Calculated properties

Calculations on Ir₄NiW₃ in I4/mmm with r2SCAN yield a nearest neighbours (Ni–Ir) of 2.68 Å and a nearest neighbours (W–Ir) of 2.68 Å.

With r2SCAN, we obtain for SrCu4Zn8 in I4/mmm a nearest neighbours (Cu–Cu) of 2.45 Å, a nearest neighbours (Cu–Zn) of 2.54 Å, a nearest neighbours (Zn–Zn) of 2.61 Å and a nearest neighbours (Sr–Zn) of 3.13 Å.